Simulation summary

PBEsol gives HfSnS4 (Imma) (remark: doubtful: it includes the strain energy of another functional's geometry) an E_form of -0.96 eV per atom.